Sc3Te8Y (#5); PET-MAD-S 1.6 (machine-learned potential); G_VRH: 21.91 GPa; VRH-averaged elastic modulus E: 56.40 GPa; maximum phonon frequency at Γ (simulation cell): 208.2 cm⁻¹; ScTe2–YTe2 mixing energy (Immm endmembers as reference): 8.916 meV/atom; νH: 0.287; longitudinal wave velocity of the polycrystalline aggregate: 3.470 km s⁻¹
BaLaPSe (#160); MACE-MPA-0 (machine-learned potential); G_VRH: 30.97 GPa; VRH-averaged elastic modulus E: 77.82 GPa; elastic stiffness coefficient c11: 93.87 GPa; elastic stiffness coefficient c12: 32.25 GPa; elastic stiffness coefficient c13: 35.92 GPa; elastic stiffness coefficient c33: 83.89 GPa